Simulation summary

At the r²SCAN+rVV10//rev-vdW-DF2 level, the reaction Mo(CH3)Cl4* + H* → MoCl4* + CH4* on Mo(321) (remark: the same calculation in rev-vdW-DF2 missed its lab check; the barrier may be far too high, as the path may not begin at the reactant's lowest pose) shows a ΔE‡ from the separately adsorbed reactants of 1.37 eV.